Simulation summary

Within r2SCAN on HSE06 geometries, Co on Ga's site in wurtzite GaN (P63mc) (charge -1, spin 3/2, about C3v symmetry, nucleus: Ga with 4 N at 1.94 to 1.95 Å, 5.17 Å from the atom with the most spin) is found to have a quadrupole coupling eQVzz/h of ⁶⁹Ga of -1.67 MHz and a net spin on the atom (in its Voronoi cell) of 0.001 electrons.